Calculated properties

AgInO5As (space group C2/c)
functional: r2SCAN+rVV10
crystal density: 5.85 g cm⁻³
energy above the convex hull of competing phases: 101 meV atom⁻¹
cohesive energy: 4.09 eV atom⁻¹

Ca2Mg3CdNiS7 (space group R3m)
functional: r2SCAN
average volume per atom: 18.9 Å³ per atom

MnInAlSe4 (space group I-4)
functional: r2SCAN+rVV10
enthalpy of formation: -0.87 eV atom⁻¹

CuPI5 (space group Pnnm)
functional: r2SCAN+rVV10
total magnetic moment per atom: 0.00 μ_B/atom

BeZn2O3 (space group C2/c)
functional: r2SCAN
total magnetic moment per atom: 0.00 μ_B/atom

Ba3Sb2 (space group Pnma)
functional: r2SCAN+rVV10
modulus of rigidity (G): 15 GPa
Young's modulus: 39 GPa

FeP3N6 (space group I-42d)
functional: r2SCAN+rVV10
crystal density: 3.56 g cm⁻³
cohesive energy: 4.86 eV atom⁻¹

iron monoselenide (space group P42/mnm)
functional: a test of r2SCAN's magnetic order (no splitting calculated)
HSE06 mean altermagnetic band splitting: 0.000 eV

Pt2Mn4Si (space group Pmmm)
functional: r2SCAN
average volume per atom: 15.1 Å³ per atom

AuAgSrGe (space group I4/mmm)
functional: r2SCAN
enthalpy of formation: -0.42 eV atom⁻¹

lithium nitridoferrate(III) (space group I-42d)
functional: r2SCAN
compression modulus: 104 GPa

Fe3MnSi4(0001) surface (space group R3)
functional: r2SCAN
surface energy per unit area: 2.13 J/m²